Calculated properties

Formula & System & Theory & Remark & Core-level Ga 2p binding-energy shift (relative to its element's mean in the defect-free film) [eV] \\
\hline
a-GaZnO (Ga:Zn = 5:1) & Ga atom (neighbours O at 1.82, 1.84, 1.86 and 1.87 Å; nearest metal Zn at 2.76 Å; 3.96 Å from the defect) at an O vacancy (charge +2; the missing O was bonded to 2 Ga and 1 Zn; nearest metals Zn at 2.2 Å, Ga at 2.4 Å, Ga at 2.9 Å, Zn at 3.3 Å and Ga at 3.3 Å) & r2SCAN ΔSCF & not checked against measurements; a learned potential made the glass; includes a lasting rearrangement of the glass; without the cell's charged background, about 0.2 eV higher per unit of positive charge & 0.24 \\
non-crystalline In–Ga–Zn oxide with [In]:[Ga]:[Zn] = 2:3:1 & Ga atom (neighbours O at 1.86, 1.87 and 1.87 Å; H at 1.64 Å; nearest metal Ga at 3.01 Å; 1.64 Å from the defect) at interstitial H (charge -1; as H on metal; nearest metals Ga at 1.6 Å, In at 1.9 Å, Ga at 2.9 Å, In at 3.3 Å and Ga at 3.4 Å) & LAK ΔSCF on r2SCAN geometries & not checked against measurements; a learned potential made the glass; usually not the lowest form at this charge; includes a lasting rearrangement of the glass; without the cell's charged background, about 0.2 eV higher per unit of positive charge & 0.10 \\